| compound | symmetry | method | result |
|---|---|---|---|
| monoclinic Ca$_3$Au$_7$Si$_2$ | No. 10 | r2SCAN | ΔE$_f$ -0.61 eV per atom |
| tetragonal BaScSb | No. 129 | r²SCAN+rVV10 | Ba 5d partial density of states at the Fermi level per eV per Ba atom 0.85; Sc 3d partial density of states at the Fermi level per eV per Sc atom 0.60; Sb 5s partial density of states at the Fermi level per eV per Sb atom 0.008; Sb 5p partial density of states at the Fermi level per eV per Sb atom 0.066 |